Simulation summary

gaseous Si(OMe)3(OiPr)⁺ (doublet, cation of: isopropoxytrimethoxysilane) was studied in ωB97X-D3(BJ), where its highest Hirshfeld spin population on any one OMe ligand equals 0.03 and its isopropoxide Hirshfeld spin population equals 0.93.